{"formula": "CoPdMnAl", "sg": "Fm-3m", "case": "random alloy", "xc": "DFT (r2SCAN)", "heat of formation [eV/atom]": -0.55}
{"formula": "Sb2AsS2", "sg": "C2/m", "xc": "r2SCAN+rVV10", "heat of formation [eV/atom]": -0.22}